Calculated properties

RaMnTeO6 in P312 (at 2 GPa) was studied in HSE06, where its computed electronic band gap equals 3.76 eV.

C7H6N2 in #4 (pressure: 1.5 GPa) was studied in rVV10, where its computed electronic band gap equals 3.05 eV.